Simulation summary

PET-MAD-S 1.6 (machine-learned potential) run on SrAuGaN (space group P4/nmm) finished: heat of formation = -0.65 eV/atom
SOGGA run on BiCu3S4 (space group No. 215) finished: heat of formation = -0.21 eV/atom
MACE-MPA-0 (machine-learned potential) run on La3P2S (space group No. 71) finished: heat of formation = -1.85 eV/atom
DFT-r2SCAN run on Pb2YSbO6 (space group No. 12) finished: heat of formation = -2.06 eV/atom
r2SCAN+rVV10+SOC run on ZnHg2BeTe4 (space group No. 25) finished: heat of formation = -0.30 eV/atom
DFT-PBEsol run on Bi2Ag2SeSF4 (space group No. 38) finished: heat of formation = -1.29 eV/atom
DFT (LDA) run on InSe (space group No. 140) (remark: doubtful: it includes the strain energy of another functional's geometry) finished: heat of formation = -0.38 eV/atom; vs observed: InSe (phase not stated): formation enthalpy -28.2 kcal/mol (298 K, combustion calorimetry)
MS-PBEl run on B2SiGe3P2 (space group No. 5) finished: heat of formation = -0.05 eV/atom
LAK run on Mo2TaSiC4 (space group No. 156) finished: heat of formation = 0.07 eV/atom
r2SCAN+SOC run on Cu4Zn2Pt (space group No. 139) finished: heat of formation = -0.15 eV/atom
r2SCAN+SOC run on Nb2P3 (space group No. 187) finished: heat of formation = -0.79 eV/atom
BEEF-vdW run on HgCd3S2Te2 (space group No. 160) finished: heat of formation = -0.40 eV/atom